crystal; symmetry; system; theory; result
Ag2HgGeSe4; I-42m; -; DFT-PBEsol; bulk modulus B 56 GPa
Ta2RuNiSn2; I-42d; (1 1 0)-oriented surface, 4.3 Å film; DFT-r2SCAN; E_vac − E_CBM 4.30 eV